Simulation summary

At the r2SCAN level, Sr4PSbICl (P2/m, No. 10) (remark: doubtful: the cell and its end members may not have kept one structure) shows a Sr4PSbI2–Sr4PSbCl2 mixing energy (P2/m endmembers as reference) of 32.93 meV per atom.